compound & space group & system & theory & calculated smallest valence-to-conduction band gap at the same k-point [eV] \\
\hline
copper silver gallium bromide CuAgGa₂Br₈ & C2, no. 5 & external pressure of 3 GPa & B3PW91 & 3.726 \\